Q: What does hybrid DFT (HSE06) give for Ga2Ti6Se in #225?
A: The lowest optical phonon frequency at Γ (imaginary shown as negative) is 118.1 cm-1.

Q: What does DFT (r2SCAN) give for Fe5Ga7 in I4mm (on the lattice of Fe5Sn7)?
A: The net spin moment is 1.1 Bohr magnetons per atom.

Task: estimate the N12 result for CuSc3SiSe7 in #173.
Answer: calculated min. direct gap 1.209 eV

Q: What does OFR2 give for Pt7Nb in #225?
A: The mean density of states in a window of roughly ±0.2 eV centred on EF is 0.926 states/eV per atom.

Q: What does DFT (r2SCAN) give for a sheet of TaSSe?
A: The unit-cell parameter a is 3.405 Å, the ⟨dNN⟩ is 2.515 Å, the thickness between the outermost atoms is 3.203 Å, the shortest Se–neighbor distance in the first coordination shell is 2.603 Å and the largest Se–ligand distance in the first coordination shell is 2.603 Å.

Task: estimate the SCAN result for PbMgBa in #129.
Answer: mean density of states in a window of roughly ±0.2 eV centred on EF 0.154 states/eV per atom

Task: estimate the DFT (r2SCAN) result for RuAgF6 in P-31c (at 10 GPa) (remark: doubtful).
Answer: hole conductivity effective mass (directional harmonic mean) 1.530 m_0

Q: What does DFT (r2SCAN) give for SrB2PbO6 in #148?
A: The hole conductivity effective mass (directional harmonic mean) is 2.384 m_0.